1. ordered Mg0.8Zn0.2Se [R3m, No. 160], at 3 GPa: HISS theoretical minimum direct band gap 3.686 eV
2. ZrSn2Se6 [R-3, No. 148]: HSE06+D3(BJ) (remark: doubtful) theoretical minimum direct band gap 1.016 eV
3. ordered Mg0.8Zn0.2O [Immm, No. 71]: GGA-PBEsol static dielectric constant 12.2
4. InAl4Sb2P3 [Cm]: PBEsol+D3(BJ) (remark: doubtful) orientationally averaged effective hole mass (harmonic average) 0.355 m_e